Computed values

compound  symmetry  case  functional  result
HfZrTi2W8  P3m1, no. 156  (0001) in-plane biaxial strain of -2.4%  r²SCAN  density of electronic states g(E) within roughly 0.4 eV on either side of the Fermi level 0.535 states/eV per atom; total energy per atom referenced to zero strain 26.01 meV per atom; average in-plane stress (tensile positive) -10.03 GPa
In4TeSeS2  P3m1, no. 156  -  PBE+D3(BJ)  elastic tensor component C44 11.36 GPa